At the DFT (PBE) level, Ca2Pd [Fm-3m] shows a net magnetic moment μ of 0.0 μ_B/atom.